Calculated properties

r2SCAN+U gives V2IrAlO8 in C2/m a bulk modulus of 182 GPa. r2SCAN+rVV10 gives CdGe3Se4 in R3m a bulk modulus of 41 GPa. r2SCAN gives Ga2Mn5N in Cmmm a bulk modulus of 99 GPa. r2SCAN gives Ti8Rb3O17 in Cm a bulk modulus of 114 GPa. r2SCAN gives NiRh3O8 in Fmmm a bulk modulus of 237 GPa. r2SCAN gives Ba3PO2N2H in C2/c a bulk modulus of 65 GPa. r2SCAN predicts that Pt7Rh7Ni2Ta4 in P4/mmm has a bulk modulus of 271 GPa. r2SCAN predicts that Ga7AuGd8O24 in P-1 has a bulk modulus of 180 GPa.